Simulation summary

HSE06 hybrid DFT predicts that Eu2SiN2O2 (P-3m1, no. 164) has a maximum atom-resolved spin moment of 5.905 Bohr magnetons. r2SCAN+D3(BJ)-ATM gives YGaSnSi (P4/mmm, no. 123) a density of states within about 0.2 eV of the Fermi energy of 0.361 states/eV per atom. DD-RSH-CAM predicts that CuAu-ordered CuGaS2 has a theoretical smallest direct gap of 2.112 eV. In the lab, CuGaS2 (chalcopyrite, I-42d) shows a band gap of 2.4 eV (direct). GGA-PBEsol predicts that brownmillerite Ba2In2O5 (+2% uniaxial strain along [010], other dimensions held) has a strain energy E_s of 2.712 meV/atom and a uniaxial stress σ (positive in tension) of 2.885 GPa. HSE06 hybrid DFT predicts that MgCoSn (P4/nmm, no. 129) (remark: doubtful; without LO-TO splitting) has a highest Γ-point phonon frequency of 241 cm⁻¹. HSE06 hybrid DFT predicts that SnCd3Se4 (P2/c, no. 13) (remark: doubtful: it includes the strain energy of another functional's geometry) has an E − E(I4/mmm ordering) of -14.24 meV/atom. SevenNet-0 (machine-learned potential) gives CaRh2O6 (P-31m) a lowest zone-center optical phonon frequency (negative if imaginary) of 101.4 cm⁻¹. PET-OMat-S (machine-learned potential) gives MoRuCo (P63/mmc, no. 194) an average volume per atom of 13.2 Å^3/atom.